DFT results

[HSE06+D3] C7H5P in Pc, -0.5% uniaxial strain along [010] (remark: doubtful: the cell may not be fully relaxed): effective mass of electrons = 2.29 m_0